{"compound": "Cu2InSe3", "space_group": "Cc", "method": "r2SCAN", "density [g/cm³]": 5.77, "energy above competing phases [meV/atom]": -6, "cohesive energy [eV/atom]": 3.41, "states at Fermi level [per eV per atom]": 0.47}
{"compound": "CuIn2AsTe2", "space_group": "I-4m2", "method": "r2SCAN", "free path beyond which half of the heat is carried at 300 K by the Boltzmann equation in r2SCAN [nm]": 115.0, "share of the heat-carrying phonons' scattering that is by four-phonon collisions at 300 K by the Boltzmann equation in r2SCAN [%]": 16.6}
{"compound": "Pb3O4", "space_group": "Pbam", "method": "r2SCAN", "magnetic moment [μB per atom]": 0.00}
{"compound": "ordered Mg0.25Cd0.25Zn0.5Se", "space_group": "I-42m", "method": "r2SCAN", "lattice thermal conductivity in its best direction at 300 K by the Boltzmann equation in r2SCAN [W/(m K)]": 7.62, "rise in the lattice thermal conductivity in r2SCAN at 300 K with one isotope of each element [%]": 3.4}
{"compound": "ordered AgGaTe0.5Se1.5", "space_group": "C2", "method": "r²SCAN+rVV10", "lattice thermal conductivity along a at 300 K by the Boltzmann equation in r2SCAN [W/(m K)]": 0.62, "lattice thermal conductivity along b at 300 K by the Boltzmann equation in r2SCAN [W/(m K)]": 0.61, "lattice thermal conductivity along c at 300 K by the Boltzmann equation in r2SCAN [W/(m K)]": 0.71, "free path beyond which half of the heat is carried at 300 K by the Boltzmann equation in r2SCAN [nm]": 4.4, "mean lattice thermal conductivity with one isotope of each element at 300 K by the Boltzmann equation in r2SCAN [W/(m K)]": 0.65, "share of the heat-carrying phonons' scattering that is by four-phonon collisions at 300 K by the Boltzmann equation in r2SCAN [%]": 28.0}
{"compound": "CuGa2AsTe2", "space_group": "I-4m2", "method": "phonons at Γ and the response to a field (r²SCAN+rVV10)", "static permittivity, as AMSET was given it": 14.2, "polar phonon's effective energy [meV]": 28}
{"compound": "LaNiSi2(111) surface", "space_group": "Cmcm", "system": "spin-restricted", "method": "PBEsol", "surface energy [J/m²]": 1.49}
{"compound": "Fe3CrV4O16", "space_group": "C2", "method": "r²SCAN+U", "bulk modulus [GPa]": 151}
{"compound": "RbMg4As2P", "space_group": "P4/mmm", "method": "full matrix elements in PBEsol, on HSE06's bands", "electron mobility from full matrix elements [cm²/(V s)]": 87, "hole mobility from full matrix elements [cm²/(V s)]": 17}
{"compound": "ordered CdTe0.25S0.75", "space_group": "R3m", "method": "r2SCAN", "volume [Å³ per atom]": 27.6}
{"compound": "CoMn2O4", "space_group": "I4_1/amd", "method": "HSE06", "computed least direct gap [eV]": 2.36}
{"compound": "ordered Sr0.75Ca0.25HfO3", "space_group": "Pm", "method": "r2SCAN", "bulk modulus [GPa]": 167}